compound & symmetry & system & functional & remark & result \\
\hline
rhombohedral HNiOF & R3m, #160 & neutral vacancy on the oxygen sublattice, calculated in a cell of 28 atoms & r2SCAN meta-GGA & - & total spin moment per cell 14 μ_B; maximum spin magnetic moment on a single atom 1.709 μ_B \\
monoclinic PbGe2Br6 & C2/m, #12 & two-dimensional structure, N = 3 layers & HSE06 hybrid DFT & - & average electron effective mass 0.30 m₀ \\
tetragonal Mn5Nb4Zr & P4/mmm, #123 & - & DFT (PBEsol) & - & DOS within ~0.2 eV of E_F 0.598 states/eV per atom \\
tetragonal Ga3Pt4CaSr2 & P-4m2, #115 & neutral vacancy on the platinum sublattice (site 1 of 3), calculated in a cell of 30 atoms & r2SCAN meta-GGA & - & average displacement of first-nearest-neighbor atoms away from the defect site -0.165 Å; max. displacement of host atoms 0.185 Å \\
1T-NbS2 & P-3m1, #164 & selenium replacing sulfur, 2.78% Se doping & r2SCAN+D3(BJ) & - & a 3.375 Å; cell length c 5.892 Å; mean distance between the dopant and its 3 nearest neighbours 2.644 Å; atomic volume change ΔΩ/Ω_0 0.652 % \\
ZrCo2Ni4 & I4/mmm & (101) surface, 7.3 Å film & AM05 & - & computed bandgap 0.00 eV \\
wurtz-stannite CdAg2SiS4 & - & - & CAM-B3LYP & - & median optical excitation energy 10.20 eV \\
trigonal ZnVSrF6 & P312, #149 & (11-20) slab, 8.1 Å thick layer & r2SCAN meta-GGA & - & ionization energy 3.79 eV \\
orthorhombic Mn3Cs2Te4 & Ibam, #72 & neutral vacancy on the cesium sublattice, 36-atom supercell, elemental reference states & r2SCAN meta-GGA & not the ground state & energy of formation 2.78 eV \\
monoclinic In4Ni3 & C2/m, #12 & (110) slab, 7.8 Å thick layer & HSE06 hybrid DFT & - & computed bandgap 0.00 eV \\
Li2BaSrBi2 & P-3m1 & (11-20) surface, 4.9 Å film & HSE06 hybrid DFT & - & computed bandgap 1.01 eV \\
tetragonal NbTi2C2N & I4mm, #107 & neutral vacancy on the titanium sublattice (next to 2 C and 4 N), calculated in a cell of 30 atoms & HISS & - & DOS within ~0.4 eV of E_F 0.201 states/eV per atom \\